When a C atom (in C6H14O3V; bonded to 3 H and C; one of 4 alike) of the adsorbed product of the step O-H* + VO(OiPr)3 → O-VO(OiPr)2* + iPrOH on hydroxylated monoclinic HfO₂(-111) surface (2.3 terminal OH/nm², 2.3 bridging OH/nm²) (at a coverage of 0.76/nm²) is calculated with r2SCAN ΔSCF on r2SCAN+rVV10 geometries (remark: its lab check passed, but had no case like this; the product may have lower forms), the core-level C 1s binding energy (from the vacuum level of the adsorbate-free surface, calibrated to one measured line) is 289.63 eV.